DFT results

| Compound | Space group | Functional | Result |
|---|---|---|---|
| Sr2GaSn3 | Cm | DFT (r2SCAN) | nearest neighbours (Ga–Sn) 2.72 Å; nearest neighbours (Sr–Ga) 3.24 Å |
| CaScPt2Zn | I-4m2 | DFT (r2SCAN) | mean Bader charge (Ca) 1.44 e; mean Bader charge (Sc) 1.59 e; mean Bader charge (Pt) -1.57 e; mean Bader charge (Zn) 0.10 e |